Computed values

* bare Ru(0001) surface against a hydroxylated ZrO₂(1̄11) surface of the monoclinic phase, with 4.5 bridging OH per nm², initial uptake of bis(ethylcyclopentadienyl)ruthenium after the inhibitor 3-hexyne (100 Pa; a layer with a one-molecule gap in each cell wherever it stays), at 10 Pa precursor: transition-state theory on optB88-vdW//r²SCAN+rVV10 (no better than guessing on published processes) (remark: r2SCAN+rVV10 missed its lab check on sticking probabilities; first steps on ideal surfaces, not a film's selectivity; this approach missed its lab check on selectivity; uptake on Ru(0001) is rough; uptake on ZrO2 is rough) log10 of the uptake rate on Ru(0001) over that on ZrO2 (150 °C) 7.2, log10 of the uptake rate on Ru(0001) over that on ZrO2 (250 °C) 5.8, log10 of the uptake rate on Ru(0001) over that on ZrO2 (350 °C) 5.0